Compound & Symmetry & Case & Method & E$_{vac}$ − E$_F$ [eV] \\
\hline
TiGeSi(001) & C2/c, No. 15 & film 8.7 angstroms in thickness & DFT (PBE) & 3.81 \\